A Zr_Mo center in alpha-MoB2 in P6/mmm, No. 191 (doped with 12.5% zirconium) was studied in DFT-LDA, where its density of states within about 0.4 eV of the Fermi level equals 0.447 states/eV per atom.
Within HISS, AlY3N in Pm-3m, No. 221 is found to have a density of states within about 0.4 eV of the Fermi level of 0.343 states/eV per atom.
Within HSE, a Nb_Ta center in Ru3TaB in Pm-3m, No. 221 (1 out of 8) is found to have a density of states within about 0.4 eV of the Fermi level of 0.204 states/eV per atom.
Ta-site vanadium (12-fold site) in Ta3B4 in Immm, No. 71 (1 out of 15) was studied in AM05, where its density of states within about 0.4 eV of the Fermi level equals 0.293 states/eV per atom.
Within r²SCAN, a neutral Ba vacancy (site 2 of 2) in Ba2AuSi in R3m (28-atom cell) is found to have a density of states within about 0.4 eV of the Fermi level of 0.612 states/eV per atom.
Within v2-sregTM, Ag3PdLa4 in Pmm2, No. 25 is found to have a density of states within about 0.4 eV of the Fermi level of 1.029 states/eV per atom.
A neutral N vacancy (next to 3 Mo and 3 V) in TiV2MoN4 in P3m1 (32-atom cell) was studied in GGA-PBEsol, where its density of states within about 0.4 eV of the Fermi level equals 0.510 states/eV per atom.
Within LAK, rhombohedral Bi (remark: doubtful) is found to have a density of states within about 0.4 eV of the Fermi level of 0.121 states/eV per atom.
Within WC, BaPd3Ga2 in P6/mmm is found to have a density of states within about 0.4 eV of the Fermi level of 0.331 states/eV per atom.
Within GGA-PBEsol, a neutral Si_Mn center (site 3 of 3) in ordered Mn2FeGe0.5Si0.5 in P-4m2, No. 115 (periodic cell with 32 atoms) (remark: doubtful) is found to have a density of states within about 0.4 eV of the Fermi level of 0.639 states/eV per atom, a spin polarisation near the Fermi level of 63.49 %, a net spin moment of the cell of 19.02 μB and a largest spin moment on one atom of 2.420 μB.
An As_Se center (next to 1 Mo and 2 Ti) in a sheet of MoTiSe4 (doped with 12.5% arsenic) was studied in HSE, where its density of states within about 0.4 eV of the Fermi level equals 0.314 states/eV per atom.
Within DFT-LDA, a neutral Mg-on-Co antisite in Mg2CoAl3 in P63/mmc (36-atom cell) is found to have a density of states within about 0.4 eV of the Fermi level of 0.422 states/eV per atom.
Within r²SCAN+SOC, Sb substituting for Ge in Mg2Ir5B2Ge in P4/mbm (1 in 4) is found to have a density of states within about 0.4 eV of the Fermi level of 0.168 states/eV per atom.
A neutral La vacancy (15-fold site) in La3Pt3Ge in P-1 (28-atom cell) was studied in HSE, where its density of states within about 0.4 eV of the Fermi level equals 0.595 states/eV per atom.
Ni9Ti2Zr in R-3m, No. 166 was studied in r²SCAN, where its density of states within about 0.4 eV of the Fermi level equals 0.308 states/eV per atom.
ordered ZrS0.5Se1.25Te0.25 in P3m1, No. 156 was studied in r²SCAN, where its density of states within about 0.4 eV of the Fermi level equals 0.167 states/eV per atom.
A neutral V_Ga center in GaCo2Y2 in P4/mbm, No. 127 (periodic cell with 30 atoms) was studied in HSEsol, where its density of states within about 0.4 eV of the Fermi level equals 0.494 states/eV per atom, its spin polarisation near the Fermi level equals -11.58 %, its net spin moment of the cell equals 13.88 μB and its largest spin moment on one atom equals 1.795 μB.
Within r²SCAN+D3(BJ), a neutral Ag-on-Pd antisite (12-fold site) in Pd5Ag2Te in I4mm (32-atom cell) is found to have a density of states within about 0.4 eV of the Fermi level of 0.409 states/eV per atom.
Within DFT-LDA, a Ga_Al center (4-fold site) in Al2In4N5As in Cm, No. 8 (1 out of 6) is found to have a density of states within about 0.4 eV of the Fermi level of 0.075 states/eV per atom.
A neutral C vacancy (next to 6 V) in Zr3V2C5 in R-3m (40-atom cell) was studied in WC, where its density of states within about 0.4 eV of the Fermi level equals 0.343 states/eV per atom.
A neutral Sn-on-Zr antisite (next to 3 C) in Zr4Sn2CN in P-3m1 (32-atom cell) was studied in r²SCAN+SOC, where its density of states within about 0.4 eV of the Fermi level equals 0.405 states/eV per atom.
Within HSE12, a neutral Se vacancy (site 2 of 2) in Sn4S3Se2Te3 in P3m1 (36-atom cell) is found to have a density of states within about 0.4 eV of the Fermi level of 0.104 states/eV per atom.
Within HSE, a neutral V_Pd center (12-fold site) in Cu2Pd6Ge in P-62m, No. 189 (periodic cell with 27 atoms) is found to have a density of states within about 0.4 eV of the Fermi level of 0.323 states/eV per atom.
Within r²SCAN, a neutral Vac_Zr center in MoV4Zr in F-43m, No. 216 (periodic cell with 24 atoms) is found to have a density of states within about 0.4 eV of the Fermi level of 1.319 states/eV per atom.